{"formula": "ordered AlP0.5As0.5", "sg": "Pca2_1, orthorhombic", "xc": "GGA-PBEsol", "conduction-band effective mass [m_0]": 0.12}
{"formula": "palladium indium germanide Pd7InGe2", "sg": "Fmmm, orthorhombic", "case": "germanium-site antimony, sublattice concentration 1/6", "xc": "r²SCAN", "ΔE_sub [eV]": 0.5}
{"formula": "niobium molybdenum arsenide NbMo3As6", "sg": "Cm, monoclinic", "case": "neutral vacant molybdenum site (next to 6 As, 3 Mo and 2 Nb), 30-site supercell", "xc": "r2SCAN+D3(BJ)-ATM", "density of states within about 0.4 eV of the Fermi energy [states/eV per atom]": 0.392}
{"formula": "PdZrWSe6", "case": "neutral W-on-Se antisite (site 6 of 6) in a sheet, 27-atom cell", "xc": "mBEEF", "density of states within about 0.4 eV of the Fermi energy [states/eV per atom]": 0.283}
{"formula": "YSiO", "sg": "R-3m, rhombohedral", "case": "(11-20)-oriented surface, film thickness 5.6 Å", "xc": "HSE06", "computed minimum vertical band gap [eV]": 0.418}
{"formula": "CdSn2O2Br2", "sg": "C2/m", "case": "sheet, 1 layer", "xc": "HSE06", "computed minimum vertical band gap [eV]": 3.381}
{"formula": "Hf2ZrS4Se2", "sg": "P3m1, trigonal", "case": "neutral sulfur self-interstitial, 36-site supercell", "xc": "HSE06+D3(BJ)", "computed largest energy gap near the Fermi level [eV]": 1.278, "computed highest occupied to lowest unoccupied eigenvalue gap [eV]": 1.278}
{"formula": "wolframite indium niobate", "case": "niobium-site arsenic, sublattice concentration 1/4", "xc": "DD-r2SCANH", "computed largest energy gap near the Fermi level [eV]": 5.207, "computed highest occupied to lowest unoccupied eigenvalue gap [eV]": 5.207}
{"formula": "ZrPt5 intermetallic", "sg": "P2/m, monoclinic", "xc": "r²SCAN", "volume [A^3/atom]": 16}
{"formula": "Sc6SnGeN", "sg": "F-43m, cubic", "xc": "PET-MAD-S 1.6 (machine-learned potential)", "bulk modulus [GPa]": 83}
{"formula": "SrCaCo4GaB3", "sg": "C2, monoclinic", "xc": "SCAN+rVV10", "density of states within about 0.4 eV of the Fermi energy [states/eV per atom]": 0.308}
{"formula": "Cs2AsF5", "sg": "I4mm, tetragonal", "xc": "SevenNet-0+D3(BJ) (machine-learned potential)", "formation energy from the elements [eV/atom]": -2.5}
{"formula": "Ta3NbMn2In2 intermetallic", "sg": "I4/mmm, tetragonal", "xc": "GGA-PBEsol", "density of states within about 0.4 eV of the Fermi energy [states/eV per atom]": 0.724, "Nb2MnIn–Ta2MnIn mixing energy (P4/mmm endmembers as reference) [meV/atom]": -0.841}
{"formula": "Ga6Te3SeS2", "sg": "Cm, monoclinic", "xc": "PET-OMat-S+D3(BJ) (machine-learned potential)", "formation energy from the elements [eV/atom]": -0.4}
{"formula": "LaRh4Sn6 intermetallic", "sg": "I-42m, tetragonal", "xc": "GGA-PBEsol", "lowest optical-branch frequency at the BZ center (negative for an imaginary mode) [cm^-1]": 63.29}
{"formula": "Sc2Fe2CSn2", "sg": "C2/m", "case": "(010) surface, 5.1 Å film", "xc": "PET-OMat-S (machine-learned potential)", "surface energy per unit area [J m-2]": 1.3}